Calculated properties

Within HISS, interstitial H near the interface of amorphous Al2O3 on amorphous InGaZnO4 (2.1 Å into the amorphous InGaZnO4 from interface 1, bonded to 1 O at charge +1, bonded to 1 Zn at charge -1) (remark: one site in one model; a metastable level in HSE06; the same calculation in HSE06 missed its lab check) is found to have a 0/-1 CTL referenced to the VBM of amorphous InGaZnO$_{4}$ of 2.28 eV.

interstitial H near the interface in model 2 of a-SiO$_{2}$ on a-InGaZnO$_{4}$ (z = 0.9 Å into a-SiO$_{2}$ (z = 0 at interface 2), nearest bonded atoms 1 O at q = +1 and 1 Zn at q = -1) was studied in r2SCAN (remark: one site in one model; a metastable level in HSE06; the same calculation in HSE06 missed its lab check), where its 0/-1 CTL referenced to the VBM of amorphous InGaZnO$_{4}$ equals 0.79 eV.